monoclinic ZrO2 (P21/c), N on O's site next to Sc on Zr's site, charge +4, at a 3-fold site of O, C1 symmetry
functional: PBEsol at r²SCAN's lattice
remark: the structure may be metastable in r2SCAN
⟨d(N–O)⟩ (defect N, 2 neighbors, 72-site cell, 1 k-point): 1.394 Å